Computed values

HSE06 on r2SCAN geometries predicts that an O atom (neighbours Ga at 1.84 Å (which has 4 O), Ga at 1.89 Å (4 O), Ga at 2.15 Å (3 O); 3.27 Å from the defect) at an O vacancy holding one H (charge -1; as H on metal; the missing O was bonded to 1 In and 2 Ga; nearest metals In at 1.7 Å, Ga at 1.9 Å, Ga at 1.9 Å, Ga at 3.2 Å and Ga at 3.6 Å) in amorphous multicomponent oxide with In, Ga and Zn cations in a mole ratio of 1:4:1 (remark: such values missed their lab check; a learned potential made the glass; metals trap two of the electrons, and in HSE06 such forms are almost never as stable as charge +1) has a ¹⁷O quadrupolar coupling constant C_Q of 5.21 MHz and an asymmetry ηQ of the quadrupole coupling tensor of 0.65. r2SCAN + T-matrix and Boltzmann transport predicts that an As-on-O substitution (AsO) in rhombohedral ZnInGaO4 (zinc indium gallium oxide) (R3m, #160) (direction-averaged, ordered crystal model, O site in a 1 Ga/3 Zn coordination shell, defect charge q = -1, N_def = 1×10^20 cm^-3, phonon-electron scattering omitted) (remark: this method missed its lab check on dopants that give free carriers; the change in the bonds probably reaches beyond the atoms calculated; the real, disordered material conducts heat much less well) has a LTC at 300 K with the defect modelled solely by its mass difference ΔM of 22.3 W/(m·K).